Crystal, Symmetry, Method, net magnetic moment μ [μB/atom]
K5Ni2F11, "P4mm, no. 99", r2SCAN+U, 0.00